- GaAl2Sb3 (P3m1), Sn substituting for Sb (next to 1 Al and 3 Ga), 1 in 12: DFT (PBEsol) substitution energy E_sub 0.7 eV
- 4H-silicon carbide, aluminum substituting for silicon (Al_Si) (site 2 of 2), 1/16 substitution: r2SCAN+D4 substitution energy E_sub 1.8 eV
- CaNi2Si (P63/mmc), Zn substituting for Ni, 1 in 16: PET-OMat-S (machine-learned potential) substitution energy E_sub 0.5 eV
- monoclinic ordered Hg₀.₄Zn₀.₆S (Cm, No. 8), nitrogen substituting for sulfur (N_S) (site 2 of 5), 1/15 substitution: DFT (PBEsol) (remark: doubtful: it relaxed to a cell whose proportions differ from the given one's by over 8%) substitution energy E_sub 3.0 eV
- hexagonal TaMoSe₂Te₂ (P6̄m2, No. 187), chlorine substituting for tellurium (Cl_Te), 1/8 substitution: rev-vdW-DF2 substitution energy E_sub -0.8 eV
- trigonal ordered CdS₀.₅Se₀.₅ (P3m1, No. 156), gallium substituting for cadmium (Ga_Cd) (next to 1 S and 3 Se), 1/16 substitution: BLYP (remark: doubtful: it includes the strain energy of another functional's geometry) substitution energy E_sub 0.6 eV
- orthorhombic Ti₂CoAuGe₂ (Pmn2₁, No. 31), silver substituting for gold (Ag_Au), 1/4 substitution: DFT (PBEsol) substitution energy E_sub 0.5 eV
- NaInF4 (R-3m), Ca substituting for In, 1 in 4: DFT (PBEsol) substitution energy E_sub -1.1 eV
- zinc-blende indium phosphide, lead substituting for indium (Pb_In), 1/27 substitution: DFT (r2SCAN) (remark: doubtful) substitution energy E_sub 1.6 eV
- orthorhombic ordered TiNCl₀.₅Br₀.₅ (Pmm2, No. 25), sulfur substituting for bromine (S_Br), 1/4 substitution: DFT (LDA) (remark: doubtful: it includes the strain energy of another functional's geometry) substitution energy E_sub 2.3 eV
- tetragonal TiMoAl₆ (P4/mmm, No. 123), scandium substituting for titanium (Sc_Ti), (001)-oriented, in-plane biaxial strain of -1.2%, 1 of 4 sites doped: DFT (PBE) (remark: doubtful: it includes the strain energy of another functional's geometry) substitution energy E_sub 0.4 eV
- α-silicon nitride, sulfur substituting for nitrogen (S_N) (site 4 of 4), 1/16 substitution: PBE+D3(BJ) (remark: doubtful: it includes the strain energy of another functional's geometry) substitution energy E_sub 4.4 eV
- monoclinic W₃GeSi₅ (Cm, No. 8), indium substituting for silicon (In_Si) (site 5 of 5), 1/15 substitution: PET-OMat-S (machine-learned potential) substitution energy E_sub 2.3 eV
- GaB2P3 (I-4m2), Si substituting for P (next to 2 B), 1 in 15: DFT (LDA) (remark: doubtful: it includes the strain energy of another functional's geometry) substitution energy E_sub 1.0 eV
- Ga3Al2As5 (Cm), Fe substituting for Ga (site 1 of 3), 1 in 9: DFT (r2SCAN) substitution energy E_sub 1.6 eV
- CuNiS2 (P3m1), Mn substituting for Ni (site 3 of 3), 1 in 9: DFT (r2SCAN) (remark: doubtful: it includes the strain energy of another functional's geometry) substitution energy E_sub -1.0 eV